DFT-LDA run on La₃Sc [Imm2], +2.4% [010] uniaxial strain, lateral dimensions fixed finished: mean Fermi velocity = 1.819 10⁵ m/s
DFT (PBE) run on InSbPAs [Pmm2] (remark: doubtful) finished: mean Fermi velocity = 6.172 10⁵ m/s
DFT (PBEsol) run on CoAl₃ [Pm3̄m], -3% uniaxial strain parallel to [111] (remark: doubtful) finished: mean Fermi velocity = 5.505 10⁵ m/s, uniaxial stress, positive in tension = -6.335 GPa
PBEsol+D3(BJ) run on Se (selenium) [C2/m] finished: mean Fermi velocity = 5.501 10⁵ m/s
DFT (PBE) run on Co2PBr [P-6m2], -1.5% biaxial strain in the (0001) plane finished: mean Fermi velocity = 2.136 10⁵ m/s, energy relative to the unstrained cell = 4.689 meV/atom, mean in-plane stress, positive in tension = -3.497 GPa
vdW-DF2 run on α-tin [Fd3̄m] finished: mean Fermi velocity = 6.354 10⁵ m/s, shear modulus (Hill average) = 13.22 GPa, Young's modulus (Hill average) = 33.45 GPa, elastic constant C44 = 15.97 GPa, transverse speed of sound in a polycrystal = 1.671 km/s, elastic Debye temperature = 159.6 K; vs observed: C44 36.2 GPa (gray tin), Debye temperature 210 K (gray, calorimetric, low-temperature limit); Sn (I41/amd): transverse speed of sound 1.67 km/s (298 K); Sn (tetragonal, I41/amd): shear modulus 20.4 GPa (polycrystal); Sn (β (tetragonal), I41/amd): Young's modulus 44 GPa
DFT (PBEsol) run on TiWN2 [P4/mmm] (remark: doubtful) finished: mean Fermi velocity = 6.487 10⁵ m/s
vdW-DF-cx run on ordered In₀.₅Ga₀.₅Te [C2/m] (remark: doubtful) finished: mean Fermi velocity = 8.399 10⁵ m/s